{"compound": "vacuum-separated Hf0.5Zr0.5O2 (111) slab containing 4 cation planes and constructed from the non-centrosymmetric orthorhombic structure (space group Pca2_1)", "system": "polar axis c, Hf and Zr in alternate planes, with 1 × (F⁻ added on the positive face and O replaced by F on the negative face) per 45 Å² cell", "method": "HSE06 on r2SCAN+rVV10 geometries", "remark": "not checked against measurements", "surface energy (mean of both faces, relative to the crystal and free HF and H2O at 0 K) [J/m2]": 0.76, "energy relative to the bulk monoclinic (P21/c) phase and free HF and H2O at 0 K [meV per cation]": 335.2, "energy of the crystal that it was cut from relative to the bulk monoclinic (P21/c) phase [meV per cation]": 66.5, "energy change from the bare film (per pair of charges put on the faces, taking up HF and giving off H2O, negative if favorable) [eV]": -2.871, "vacuum level at the polarization's positive face minus that at its negative face [eV]": 0.45, "change in ionisation energy from the bare film (from the bulk band edge, mean of both faces) [eV]": 0.15}
{"compound": "a free-standing (001) film of 6 cation layers cut from monoclinic (P21/c) ZrO2", "system": "with 1 H2O taken up on each face per 27 Å² cell", "method": "PBEsol on r2SCAN+rVV10 geometries", "remark": "the same calculation in r2SCAN+rVV10 missed its lab check", "surface energy (mean of both faces, relative to the crystal and free H2O at 0 K) [J/m2]": 0.38, "energy change from the bare film (per H2O taken up, negative if favorable) [eV]": -1.958}
{"compound": "vacuum-separated HfO2 (201) slab containing 12 cation planes and constructed from the antipolar orthorhombic structure (space group Pbca)", "system": "indexed on a 10.0 × 5.2 × 5.0 Å cell, bare", "method": "LDA on r2SCAN+rVV10 geometries", "remark": "not checked against measurements", "surface energy (mean of both faces) [J/m2]": 1.85, "energy relative to the bulk monoclinic (P21/c) phase [meV per cation]": 385.1, "energy of the crystal that it was cut from relative to the bulk monoclinic (P21/c) phase [meV per cation]": 28.9, "magnitude of the difference between its faces' vacuum levels [eV]": 0.00}